First-principles data

[r²SCAN] BaPtAuZn2 [I4mm]: V_zz(Pt) = -11.5 ×10²¹ V/m², Pt-site field-gradient asymmetry parameter = 0.00
[r²SCAN] PtCuZn2 [Pmmn]: V_zz(Pt) = -2.07 ×10²¹ V/m², Pt-site field-gradient asymmetry parameter = 0.49
[r²SCAN+rVV10] K2HgTeSe [P21/m]: V_zz(Hg) = 40.9 ×10²¹ V/m², Hg-site field-gradient asymmetry parameter = 0.57, magnitude of the Hg quadrupole coupling constant = 383 MHz, highest Hg NQR frequency = 202 MHz
[r²SCAN] Pd3PtSi2 [Pmc21]: V_zz(Pt) = -2.58 ×10²¹ V/m², Pt-site field-gradient asymmetry parameter = 0.57
[r²SCAN] HfAu6Zn6 [P6/mmm]: V_zz(Hf) = 7.09 ×10²¹ V/m², magnitude of the Hf quadrupole coupling constant = 578 MHz, highest Hf NQR frequency = 124 MHz
[r²SCAN+rVV10] KAuTe3 [C2/c]: V_zz(Au) = -43.5 ×10²¹ V/m², Au-site field-gradient asymmetry parameter = 0.04
[r²SCAN+U] RbFeOsO6 [P312]: V_zz(Os) = -10.4 ×10²¹ V/m², Os-site field-gradient asymmetry parameter = 0.00, magnitude of the Os quadrupole coupling constant = 217 MHz, highest Os NQR frequency = 109 MHz
[r²SCAN] K2AgAuH6 [I4/mmm]: V_zz(Au) = 73.6 ×10²¹ V/m², Au-site field-gradient asymmetry parameter = 0.00, magnitude of the Au quadrupole coupling constant = 974 MHz, highest Au NQR frequency = 487 MHz